First-principles data

1. HfOs (Pm-3m): PET-OMAD-S (machine-learned potential) (remark: without LO-TO splitting) maximum zone-center phonon frequency (no LO-TO splitting) 150 cm^-1